First-principles data

formula; symmetry; functional; result
ScTiIr intermetallic; P-62m, no. 189; r²SCAN; "unscreened intraband plasma energy 2.49 eV; smallest principal Drude plasma energy ħω_p 2.01 eV; position of the lowest plasmon resonance 12.20 eV; absorptance averaged over the solar spectrum in the opaque limit 50 %; T_lum (film thickness 10 nm) 28 %; hyperbolic window width 0.00 eV"
CaCu2Zn2; I4/mmm; r²SCAN; "electric field gradient Vzz at Ca 1.81 ×10²¹ V/m²; EFG asymmetry parameter η at the Ca site 0.00; Ca quadrupolar coupling constant CQ (absolute value) 1.78 MHz; Ca NQR frequency ν_NQR (highest line) 0.382 MHz; electric field gradient Vzz at Cu -2.09 ×10²¹ V/m²; EFG asymmetry parameter η at the Cu site 0.00"